Computed values

Task: estimate the r2SCANh result for orthorhombic Y2TiO5.
Answer: energy of formation -3.77 eV per atom

Task: estimate the GGA-PBE result for Fe1 Na1 O3 (space group No. 148).
Answer: largest atomic moment 2.05 μB, magnetisation 0.00 T and lead of parallel spins over the best other order -149.6 meV per magnetic atom

Task: estimate the r²SCAN result for O8 Ru2 Tl1 V1 (space group No. 5).
Answer: energy of formation -1.44 eV per atom

Task: estimate the r2SCAN+rVV10 result for K2HfCd3As4 (space group C222).
Answer: energy of formation -0.60 eV per atom

Task: estimate the r²SCAN result for As1 Fe1 Mg1 O5 (space group No. 15).
Answer: energy of formation -1.89 eV per atom

Q: What does r²SCAN give for Li1 Ni3 (space group No. 194)?
A: The volume is 10.6 Å³ per atom.

Task: estimate the r2SCAN+U result for ramsdellite MnO2 (space group Pnma) (element: Li).
Answer: mean voltage of filling it with Li 3.27 V and capacity on filling it with Li 148 mAh/g

Task: estimate the r2SCAN+U+rVV10 result for Cl5 Mn1 Rb2 (space group No. 123).
Answer: net moment 0.00 μB per atom